Simulation summary

U2N3 (Ia-3) by DFT (r2SCAN) → unscreened free-carrier plasma energy ħω_p 0.50 eV, position of the lowest plasmon resonance 17.24 eV, opaque-surface solar absorptance α_sol 70 %, luminous transmittance T_lum for a 10 nm thin film 63 %, avg. Im ε_inter for λ from 800 to 2500 nm 9.8